[LAK on r²SCAN geometries] low-density a-InGaZnO₄ model with ρ = 5.24 g·cm⁻³, O atom (bonded to 2 In and 1 Ga at 1.89 to 2.18 Å), sample 3, generated by quenching, no defect introduced (remark: such values missed their lab check; a learned potential made the glass): ¹⁷O quadrupole coupling C_Q (eQV_zz/h) = 4.44 MHz